First-principles data

Cu3NbSe2S2 in Cmm2, neutral Nb-site vacancy, supercell size: 32 atoms by SCAN → net spin magnetisation per cell 1 Bohr magnetons, max. atomic spin moment m_s 0.155 Bohr magnetons
GeSiN2O in P21, B-on-Si substitution, 25% B-doped by PBE → net spin magnetisation per cell 1 Bohr magnetons, max. atomic spin moment m_s 0.226 Bohr magnetons
AgCrS2 in R3m, neutral Ag vacancy, 28-atom cell by PBEsol → net spin magnetisation per cell 20 Bohr magnetons, max. atomic spin moment m_s 2.554 Bohr magnetons
HfZr2TiO8 in Cmmm, N-on-O substitution (next to 1 Hf and 2 Zr), substitution level 1/16 by PBEsol → net spin magnetisation per cell 0.999 Bohr magnetons, max. atomic spin moment m_s 0.443 Bohr magnetons
YSc2InN4 in I-4m2, Ti-on-Sc substitution (site 2 of 2), 25% Ti-doped by LDA (remark: doubtful) → net spin magnetisation per cell 0.000 Bohr magnetons, max. atomic spin moment m_s 0.000 Bohr magnetons
ZnSnBr6, Al-on-Sn substitution in a sheet, substitution level 1/4 by PBE+D3(BJ) → net spin magnetisation per cell 1 Bohr magnetons, max. atomic spin moment m_s 0.125 Bohr magnetons
Al2PAs in Pm, Te substituting for As (site 2 of 3), 1 in 6 by PBE+D3(BJ) (remark: doubtful) → net spin magnetisation per cell 0.004 Bohr magnetons, max. atomic spin moment m_s 0.000 Bohr magnetons
Ba5SrO6 in C2/m, neutral Ba-site vacancy (site 1 of 3), supercell size: 24 atoms by PBEsol → net spin magnetisation per cell 2 Bohr magnetons, max. atomic spin moment m_s 0.212 Bohr magnetons
ordered InP0.2As0.8 in Cm, neutral In-site vacancy (site 2 of 5), supercell size: 30 atoms by LDA → net spin magnetisation per cell 1.004 Bohr magnetons, max. atomic spin moment m_s 0.227 Bohr magnetons
TiTaW2Mo4 in R-3m, Fe-on-Ti substitution, substitution level 1/4 by r2SCAN (remark: doubtful) → net spin magnetisation per cell 1.861 Bohr magnetons
cristobalite-type BAsO4, neutral As-site vacancy, supercell size: 30 atoms by PBEsol+D3(BJ) → net spin magnetisation per cell 1 Bohr magnetons, max. atomic spin moment m_s 0.229 Bohr magnetons
BeZn2S3 in P3m1, In-on-Zn substitution (site 2 of 2), 12.5% In-doped by PBEsol (remark: doubtful: the moment doesn't fit the electron count, so bands are partly filled on this k-mesh) → net spin magnetisation per cell 0.556 Bohr magnetons, max. atomic spin moment m_s 0.096 Bohr magnetons
Mg6S5Se in P3m1, Sb-on-Se substitution, substitution level 1/4 by r2SCAN (remark: doubtful: the moment doesn't fit the electron count, so bands are partly filled on this k-mesh) → net spin magnetisation per cell 0.778 Bohr magnetons, max. atomic spin moment m_s 0.241 Bohr magnetons
InAl2N3 in P3m1, neutral N-site vacancy (site 3 of 6), supercell size: 48 atoms by r2SCAN (remark: doubtful) → net spin magnetisation per cell 0.250 Bohr magnetons, max. atomic spin moment m_s 0.011 Bohr magnetons
Mg2TiGeO6 in R3, Ga substituting for Ge, 1 in 4 by r2SCAN → net spin magnetisation per cell 1 Bohr magnetons, max. atomic spin moment m_s 0.115 Bohr magnetons
CsCdF3 in R-3m, Sr-on-Cs substitution, ε_biaxial = +3%, strain plane (111) in the ordered-cell basis, doping level 1/8 by AM05 (remark: doubtful) → net spin magnetisation per cell 0.002 Bohr magnetons, max. atomic spin moment m_s 0.000 Bohr magnetons
MgV2O6 in Amm2, N-on-O substitution (1-fold site), substitution level 1/24 by r2SCAN+rVV10 → net spin magnetisation per cell 1 Bohr magnetons, max. atomic spin moment m_s 0.517 Bohr magnetons
ordered Mg0.375Zn0.625Te in Pmm2, neutral Zn-site vacancy (site 1 of 3), supercell size: 32 atoms by PBE (remark: doubtful) → net spin magnetisation per cell 0.431 Bohr magnetons, max. atomic spin moment m_s 0.101 Bohr magnetons
ordered Hf0.25Ti0.75O2 in Pm, P-on-O substitution (site 5 of 8), substitution level 1/16 by PBEsol → net spin magnetisation per cell 0.998 Bohr magnetons, max. atomic spin moment m_s 0.311 Bohr magnetons
K2TiF6 in P-3m1, neutral F self-interstitial, supercell size: 27 atoms by PBE → net spin magnetisation per cell 1 Bohr magnetons, max. atomic spin moment m_s 0.376 Bohr magnetons
MgSiO3 in R32, neutral Mg-site vacancy, supercell size: 40 atoms by PBE → net spin magnetisation per cell 2 Bohr magnetons, max. atomic spin moment m_s 0.302 Bohr magnetons
YScInN3 in P3m1, Sr-on-Sc substitution, substitution level 1/4 by mBJ (remark: doubtful) → net spin magnetisation per cell 1 Bohr magnetons
InGa5N6 in Cm, neutral N-site vacancy (site 1 of 6), supercell size: 36 atoms by LDA (remark: doubtful) → net spin magnetisation per cell 0.327 Bohr magnetons, max. atomic spin moment m_s 0.032 Bohr magnetons
Li2O in Fm-3m, Zn-on-Li substitution, substitution level 1/16 by PBEsol (remark: doubtful: the moment doesn't fit the electron count, so bands are partly filled on this k-mesh) → net spin magnetisation per cell 0.531 Bohr magnetons, max. atomic spin moment m_s 0.096 Bohr magnetons